Computed values

1. Mg2MnSbN [P4/mmm, #123], transition: Néel: r2SCAN linear response, mean field mean-field Néel temperature by linear response 433 K